Within vdW-DF3-opt2, C8H5ClN4 (space group P-1) (pressurized to 3 GPa) is found to have a cell volume per atom of 9.2 Å^3/atom. Within PET-OMat-S (machine-learned potential), Sc3HfAg4 (space group I4/mmm) (I4/mmm-ordered, unlike-pair fraction 42%) is found to have a relative energy E_rel (reference: P4/mmm ordering) of 4.816 meV atom⁻¹. VAlO3 (space group P6_3/mmc) was studied in GGA-PBEsol, where its density of states within about 0.2 eV of the Fermi energy equals 0.884 states/eV per atom, its spin polarisation near the Fermi level equals 100 % and its largest local spin magnetic moment μ_spin equals 1.851 Bohr magnetons. CsAcTe2 (space group P63/mmc) was studied in HSEsol, where its cell volume per atom equals 44.6 Å^3/atom. Zr4Mg (space group C2/m) was studied in GGA-PBEsol, where its calculated electronic band gap equals 0.00 eV. SnGe3Si6 (space group Imm2) (+2.25% shear strain between [001] and [010]) was studied in GGA-PBEsol (remark: doubtful: the gap is so narrow that the bands may be crossed or inverted), where its calculated lowest direct bandgap equals 0.028 eV. La2Mn3ZnGe4 (space group P-4m2) was studied in SevenNet-l3i5 (machine-learned potential), where its Hill shear modulus equals 32.74 GPa, its Hill Young's modulus E_H equals 85.02 GPa, its C11 equals 120.5 GPa, its C12 equals 46.06 GPa, its C13 equals 54.91 GPa and its C33 equals 85.92 GPa. Ge2SeTe (space group R3m) (R3m-ordered, unlike-pair fraction 40%) was studied in HSEsol, where its calculated electronic band gap equals 0.42 eV. Within r2SCAN+D3(BJ), C6Cl2N2S4 (space group P2_1/c) (pressurized to 8 GPa) is found to have a lowest Γ-point phonon frequency excluding acoustic modes (imaginary reported as negative) of 46.14 cm⁻¹. Within PET-MAD-S 1.6 (machine-learned potential), Ca3Mg6Sb2NAs3 (space group P31m) is found to have a bulk elastic modulus of 43 GPa. CuAuBi2Te6 (space group Cm) was studied in HISS+SOC (remark: doubtful: the gap is so narrow that the bands may be crossed or inverted), where its calculated electronic band gap equals 0.14 eV. C6H6O4 (space group P21) (at 4 GPa) was studied in rVV10, where its conduction-band effective mass equals 1.87 mₑ.